Computed values

LDA gives Bi2InO4F [#12] a CBM effective mass of 0.46 m_e.

MN12-SX predicts that CdZn3Se3Te [#8] (+3% uniaxial strain along [001]) has a calculated Eg (direct) of 1.116 eV.

PBEsol gives Li2CdSiSe2Te2 [#42] an E_form of -0.63 eV atom⁻¹.

LDA gives AlB3N2As2 [#35] a mean atomic volume of 10.4 Å3/atom.